Cs2PbHfSe4 (space group P2/m); r²SCAN; bulk modulus B_0: 37 GPa
Sr2SI2 (space group R-3m); LDA; bulk modulus B_0: 26 GPa
ZrCuAl (space group P-62m); PET-OMAD-S (machine-learned potential); bulk modulus B_0: 117 GPa
WCo2Ni (space group I-4m2); SevenNet-l3i5 (machine-learned potential); bulk modulus B_0: 272 GPa
Sr2CuSb (space group Fm-3m), at the lattice parameters of Sr2AuSb; PET-OMat-S (machine-learned potential); bulk modulus B_0: 31 GPa
Cr4Zn2CO (space group P-3m1); PBEsol (remark: not the ground state; doubtful); bulk modulus B_0: 198 GPa
LaCdGeI (space group R-3m); PET-OMat-S+D3(BJ) (machine-learned potential); bulk modulus B_0: 32 GPa
Mo3VS8 (space group Pmm2); rVV10; bulk modulus B_0: 57 GPa
SrNiSn2Ge (space group I4mm); PET-OMat-S (machine-learned potential); bulk modulus B_0: 61 GPa
NiPd5 (space group C2/m); EAM (force field); bulk modulus B_0: 190 GPa
Ba3SrGe2O8 (space group Amm2); MACE-MPA-0 (machine-learned potential); bulk modulus B_0: 92 GPa
Ta2Au2C (space group R-3m); HSE06; bulk modulus B_0: 201 GPa
Mg2Zn5S5Se2 (space group Cm); PET-OMat-S (machine-learned potential); bulk modulus B_0: 60 GPa
Ni2AuSn (space group P4/mmm); MACE-MPA-0 (machine-learned potential); bulk modulus B_0: 136 GPa
IrCo5 (space group P-62m); r²SCAN; bulk modulus B_0: 242 GPa
TiCr3C2N2 (space group C2/m); PET-OMat-S (machine-learned potential); bulk modulus B_0: 259 GPa
NbRuCoAl (space group F-43m); r²SCAN; bulk modulus B_0: 215 GPa
Fe2Pd3Ni (space group C2/m); EAM (force field); bulk modulus B_0: 173 GPa
KAlTe2 (space group I4/mcm); r²SCAN; bulk modulus B_0: 21 GPa
Mn5Fe6Si (space group Immm); MACE-MPA-0 (machine-learned potential); bulk modulus B_0: 121 GPa
Y4AgAl3 (space group Pmm2); PET-OMat-S (machine-learned potential); bulk modulus B_0: 58 GPa
BiInF6 (space group R-3); r²SCAN; bulk modulus B_0: 16 GPa
BaSbAs (space group P21/m); MACE-MPA-0 (machine-learned potential); bulk modulus B_0: 33 GPa
ZrTi3Pt4In2Sb2 (space group C2); PET-OMat-S (machine-learned potential); bulk modulus B_0: 134 GPa